First-principles data

According to DFT-PBEsol, LiCaCuAl (#216) has a ρ of 3.24 g cm⁻³, a formation energy ΔE_cp relative to the most competing phases of 72 meV atom⁻¹ and a density of states at the Fermi level of 0.62 per eV per atom. According to DFT (r2SCAN), Y15ThO24 (#148) has a V/N of 15.1 Å³/atom.